{"compound": "CrPd2Au6", "space_group": "C2/m", "system": "(010) surface, 6.0 Å film", "method": "WC", "remark": "not the ground state; doubtful: it includes the strain energy of another functional's geometry", "surface formation energy [J m⁻²]": 1.68}
{"compound": "HfGeSe", "space_group": "P4/nmm", "system": "(100) surface, 3.7 Å film", "method": "DFT-PBEsol", "surface formation energy [J m⁻²]": 0.96}